First-principles data

Measurements on AgAlS2 (chalcopyrite, I-42d) find a band gap of 3.13 eV. At the HSE06 level, the silver aluminum sulfide AgAlS₂ [P4₂/m] shows a calculated bandgap energy of 4.1 eV.